Computed values

compound, functional, remark, thermochemical threshold energy at 0 K [eV]
gas-phase EI fragmentation B2H6 + e⁻ → [BH3]⁺ + BH3 + 2e⁻, B2GP-PLYP-D3(BJ)//ωB97X-D3(BJ), not checked against measurements, 13.38
dissociative electron attachment to gas-phase CF3Br yielding CF2Br⁻ + F, r2SCAN-D4//ωB97X-D3(BJ), not checked against measurements, 2.93